{"formula": "copper zinc indium sulfide (Cu₂ZnIn₂S₅)", "sg": "Cm, #8", "xc": "r2SCAN + spin-orbit coupling", "remark": "The undoped crystal's own electrons and holes change the coefficient by 10 μV/K or more up to 10¹⁹ per cm³ at 600 K and up to 10²⁰ at 900 K, and the second set's often at heavier doping and lower temperature too. Those values, of which some even have their sign reversed, hang on the gap, and on giving electrons and holes the same relaxation time. r2SCAN usually makes a gap too narrow. HSE06 gives these bands a gap of 1.17 eV", "intrinsic carrier conc. (T = 300 K) [cm⁻³]": 1.9e+16, "intrinsic carrier conc. (T = 600 K) [cm⁻³]": 1e+18, "intrinsic carrier conc. (T = 900 K) [cm⁻³]": 5.3e+18}
{"formula": "rubidium sodium beryllium fluoride (Rb₃NaBe₂F₈)", "sg": "P-3m1, #164", "xc": "DFT-r2SCAN", "Be–F nearest-neighbor distance [angstrom]": 1.51, "Na–F nearest-neighbor distance [angstrom]": 2.28, "Rb–F nearest-neighbor distance [angstrom]": 2.69}